Calculated properties

HSE06 + transition-state theory with a kT/h prefactor gives an O vacancy near the interface of SiO2 on 4H-SiC(11-20) (0.0 Å into the amorphous SiO2 from interface 1, total charge 0, reaction: Si-Si + H2 → Si-H + H-Si) (remark: one path at one site in one model; may include a change elsewhere in the stack; the reactants have a lower arrangement; not checked against measurements) a base-10 logarithm of the zero-point-corrected forward rate in s⁻¹ at 125 °C of -10.5 and a base-10 logarithm of the zero-point-corrected forward rate in s⁻¹ at 400 °C of -0.7.